According to r²SCAN, diffusion of the interstitial N along the coincidence interface of tetragonal MoSi2(110) with Ru(0001) (matched at 7:19 surface cells, rotated by 4.2°, Ru strained by 1.6% and 1.3%) (remark: this method missed its lab check; an idealized interface) has a segregation energy from the same defect in bulk MoSi2 (negative if bound) of -2.52 eV.
According to r2SCAN+rVV10 with HSE06 band edges, Fe incorporated on the Ga sublattice (FeGa) in GaAlSb2 (space group P-4m2) (ordered alloy) (remark: this method missed its lab check on levels) has a zero phonon line (electron capture at charge 0) of 0.57 eV, a relaxation energy (electron capture at charge 0) of 0.06 eV and an emission width at 300 K (electron capture at charge 0) of 0.13 eV.
At the HSE06 level, the F–Al complex (F_i–Al_Si) in 4H-carborundum (space group P6_3mc) (at the h site of Si, total magnetic moment 0 μ_B for q = 0 and 1 μ_B for q = -1, metastable configuration for q = 0) (remark: one charge is never the lowest (negative U)) shows a mass-weighted displacement ΔQ between the charge states (0/-1) of 7.28 amu^½ Å and a largest displacement of an atom between the charge states (0/-1) of 1.51 Å.
At the DD-PBE0 on HSE06 geometries level, Au on Al's site in alpha-Al2O3 (space group R-3c) (charge 0, spin 1, about C3 symmetry, nucleus: Au with 6 O at 2.06 to 2.16 Å, part of the defect and with the most spin) (remark: transition-metal guests' couplings missed their lab check; the orbital term is left out, and may be large) shows an isotropic ¹⁹⁷Au hyperfine coupling a of -162 MHz and an axial ¹⁹⁷Au hyperfine coupling b (A∥ = a + 2b) of -1.66 MHz.
At the PBEsol ΔSCF on r2SCAN+rVV10 geometries level, an O atom (in CH3O; bonded to C, and to Ti of the surface) of the adsorbed product of the step MeOH → OMe* + H* (MeOH dissociates at a bond to H) on bare rutile-phase TiO2 (110) substrate (surface coverage 0.87 nm⁻²) (remark: the product may have lower forms) shows a core-level O 1s binding energy (from the vacuum level of the adsorbate-free surface, calibrated to one measured line) of 537.10 eV and a core-level O 1s binding-energy shift (relative to the substrate's own line) of 0.99 eV.
According to HSE06 on r2SCAN+rVV10 geometries, wz-GaN:Ca,Ti with 16.7% Ca and 16.7% Ti as percentages of all cation sites ((0001) thin film, +2% epitaxial strain, one Ga32Ca8Ti8N48 SQS supercell, lowest unconstrained path found for ferroelectric switching of 48 f.u.) (remark: not checked against measurements) has a switching barrier of 70.7 meV per formula unit.
According to r2SCAN+rVV10, single Sc atom on free-standing ML h-BN with an N-rich 5-7 tilt grain boundary (N-N bonds, misorientation 21.8°) (landing site for approach from below) (remark: this method missed its lab check) has a height above the sheet's mid-plane of -2.01 Å.
According to harmonic transition-state theory on RPBE//rev-vdW-DF2, the reaction SiH3N(CH3)2* → SiH2N(CH3)2* + H* on Si-terminated NiSi2(111) precovered with 3.5 N(CH3)2 per nm² (1.15 nm² cell) (remark: may be too fast, as any rise to the separated fragments isn't counted; the reactant is unbound in this method, so this means little) has a log10 of the forward rate constant in s⁻¹ (200 °C) of -2.7, a log10 of the forward rate constant in s⁻¹ (300 °C) of -0.4 and a log10 of the forward rate constant in s⁻¹ (400 °C) of 1.3.
At the PBEsol level, the band of the Ga-N stretch of NH bonded to Ga and Hf (mixed with the Ga-N stretch of NH2 bonded to Ga and Hf; one mode per cell) at the reacting site after the step N-H* + HfCl4 → N-HfCl3* + HCl on NH2/H-terminated GaN(10-10) (one NH2 on each surface Ga, one H on each surface N) (cell area 1.0 nm²) (remark: the product may have lower forms) shows a harmonic wavenumber of 492 cm-1.
According to rev-vdW-DF2, the reaction Rh(MeCp)(chd)* + O* → Rh(MeCp)* + cyclo[CH(O)CH2CH2CHCHCH]* on Rh(111) (chd: 1,3-cyclohexadiene) (remark: this method missed its lab check; only an estimate, as no saddle converged; further bonds break past the saddle) has an activation barrier from the separately adsorbed reactants of 1.92 eV.
According to optB86b-vdW on r2SCAN geometries, K diffusion by exchange with a vacancy in tungsten hemicarbide (space group P-31m) (W sublattice, paired with V_W, rich limits at the elemental references or the onset of spontaneous vacancy formation, other compounds not considered) (remark: the same calculation in r2SCAN missed its lab check; diffusion in real samples may be far faster) has an activation energy of diffusion with equilibrium vacancies (W-rich) of 4.37 eV and an activation energy of diffusion with equilibrium vacancies (C-rich) of 4.29 eV.
According to r2SCAN+rVV10, a T-phase (P4mm) PbZr0.5Ti0.5O3 (001) layer between two grounded Pd (001) contacts (16 cation planes thick, ending in (Zr,Ti)O2 below and PbO above, ordered alloy, fcc Pd strained to fit the film, single domain, polarized toward the top interface, planes counted from the interface that the polarization points away from) (remark: not checked against measurements) has a mean cation Bader charge in cation plane 1 of 2.39 e, a mean cation Bader charge in cation plane 2 of 1.41 e, a mean cation Bader charge in cation plane 3 of 2.45 e, a mean cation Bader charge in cation plane 4 of 1.40 e, a mean cation Bader charge in cation plane 5 of 2.45 e and a mean cation Bader charge in cation plane 6 of 1.40 e.